* Ca2Co2O5 (Ima2): hybrid DFT (HSE06) (remark: not the ground state; doubtful: it includes the strain energy of another functional's geometry) heat of formation -2.1 eV per atom
* NbRuBi (F-43m): PET-OMat-S+D3(BJ) (machine-learned potential) heat of formation 0.0 eV per atom
* Co2RuSn (Fm-3m): DFT (LDA) heat of formation 0.2 eV per atom
* LaPdNiZn (R3m): DFT (r2SCAN) heat of formation -0.5 eV per atom
* MgZn2WN4 (I-42m): BLYP (remark: doubtful: it includes the strain energy of another functional's geometry) heat of formation -0.7 eV per atom
* ZrMoSi (Pnma): DFT (LDA) (remark: doubtful: it includes the strain energy of another functional's geometry) heat of formation -0.8 eV per atom
* NaGeAs (R3m): DFT (r2SCAN) heat of formation -0.4 eV per atom
* Ga3Al2As4Sb (R3m): DFT (LDA) heat of formation -0.3 eV per atom
* Rh3Pd3Zn3In2Ga (Cmm2): hybrid DFT (HSE06) heat of formation -0.7 eV per atom
* Ba3SrZn2S6 (Cm): DFT-PBEsol heat of formation -1.5 eV per atom
* BaSrNb2O6 (Fm-3m): DFT-PBEsol heat of formation -2.9 eV per atom
* BaCa8As6 (R-3): MACE-MPA-0 (machine-learned potential) heat of formation -1.2 eV per atom
* Ga2AlP2N (Cm): PET-OMAD-S (machine-learned potential) heat of formation -0.5 eV per atom
* SrTiP2O8 (P-3): DFT (r2SCAN) heat of formation -3.0 eV per atom
* MgPtSi (P4/nmm): AM05 heat of formation -0.5 eV per atom
* BaCaLa2Au (P4/mmm): DFT-PBEsol heat of formation -0.2 eV per atom
* CdIn2SiAs2P2 (Fmm2): mBEEF (remark: doubtful: it includes the strain energy of another functional's geometry) heat of formation -0.3 eV per atom
* AgPdSn (Imm2): DFT-PBEsol heat of formation -0.3 eV per atom
* SnMoS2Se2 (P-6m2): SCAN+rVV10 heat of formation -0.4 eV per atom
* Sc2Au2CuAg (I4/mmm): optB86b-vdW heat of formation -0.6 eV per atom
* MgTiAuAg (F-43m): TM heat of formation -0.2 eV per atom
* In2AlPSb2 (I-4m2): DFT-PBEsol heat of formation -0.1 eV per atom
* K2Mg3GeP4 (C222): DFT-PBEsol heat of formation -0.5 eV per atom
* Rb2SrSnS4 (I-42m): DFT (r2SCAN) heat of formation -1.4 eV per atom
* monoclinic In2Ge2O7: DFT-PBEsol heat of formation -1.7 eV per atom
* Cd4MgSe2Te3 (Imm2): DFT-PBEsol heat of formation -0.5 eV per atom
* Pb3Si4Ge (Pm): DFT-PBEsol heat of formation 0.3 eV per atom
* In4N3As (Pmm2): MS0 heat of formation 0.1 eV per atom
* cubic spinel Zn2GeO4 (Fd-3m): MACE-MPA-0 (machine-learned potential) heat of formation -1.6 eV per atom
* Fe4Pd6ZnAg (I4/mmm): SevenNet-0 (machine-learned potential) heat of formation -0.1 eV per atom
* YAgS2 (P2/m): hybrid DFT (HSE06) (remark: doubtful: it includes the strain energy of another functional's geometry) heat of formation -1.5 eV per atom
* Au6CdAg (Cmmm): PET-MAD-S 1.6 (machine-learned potential) heat of formation -0.1 eV per atom